Simulation summary

compound & symmetry & system & method & isotropic ¹³C hyperfine coupling constant [MHz] & b(¹³C) (where A∥ = a + 2b) [MHz] & net spin within the atom's Voronoi cell [electrons] \\
\hline
3C-SiC & F-43m & Ag on Si's site, 3C polytype, charge -1, spin 1, about C3v symmetry, nucleus: C with 4 Si at 1.87 to 1.90 Å, 2.92 Å from the atom with the most spin, mean of 6 alike & PBEsol on HSE06 geometries & 8.08 & 2.03 & 0.038 \\
C (carbon) & Fd-3m, cubic & niobium at a substitutional site (Nb(C)), charge 0, spin 1/2, about D2d symmetry, nucleus: C with 4 C at 1.54 to 1.56 Å, 2.96 Å from the atom with the most spin, mean of 4 alike & DD-PBE0 on HSE06 geometries & -1.54 & 0.55 & 0.000 \\